HSE06 + one-dimensional multiphonon theory run on β-Si₃N₄, P-H pair (P_{Si}–Hᵢ), net spin moment: 1 μB for charge +1, 0 μB for charge 0 (remark: it has rearranged away from the named sites; one charge is never the lowest (negative U); from an extrapolated curve; such values missed their lab check badly, and real capture can be far faster) finished: hole capture cross section by direct multiphonon emission at 300 K for the defect in charge state 0 = 1.5e-15 cm², hole capture cross section by direct multiphonon emission at 150 K for the defect in charge state 0 = 2.1e-15 cm², hole capture cross section by direct multiphonon emission at 450 K for the defect in charge state 0 = 1.2e-15 cm², C_p (300 K, direct multiphonon capture, defect charge q = 0 before capture) = 1.7e-08 cm³/s, E_a of the hole-capture cross-section σ_p(T) around 300 K (initial charge state q = 0) = -0.01 eV
HSE06 + one-dimensional multiphonon theory run on Si, C-H pair (C_{Si}–Hᵢ), net spin moment: 1 μB for charge 0, 0 μB for charge -1 (remark: such values missed their lab check badly, and real capture can be far faster) finished: electron capture cross-section σ_n at 300 K via direct multiphonon emission, defect charge q = 0 before capture = 1.7e-14 cm², electron capture cross-section σ_n at 150 K via direct multiphonon emission, defect charge q = 0 before capture = 2.9e-14 cm², electron capture cross-section σ_n at 450 K via direct multiphonon emission, defect charge q = 0 before capture = 1.2e-14 cm², electron trapping coefficient at 300 K via direct multiphonon emission, trap charge state 0 prior to capture = 3.6e-07 cm³/s, E_a of the electron capture cross section around 300 K, defect initially in charge state 0 = -0.02 eV